First-principles data

- Zn2SrSb2 [Pnma, no. 62], temperature: 300, carriers: electrons, doping: 19: DFT (r2SCAN) ratio of the maximum n-type power factor along the best axis to the worst-axis power factor at the same carrier concentration (AMSET, 300 K) 3.6, maximum n-type thermoelectric figure of merit at 300 K for an assumed κL 0.46, CBM deformation potential E_def 5.4 eV, high-frequency dielectric constant used as input to AMSET 15.4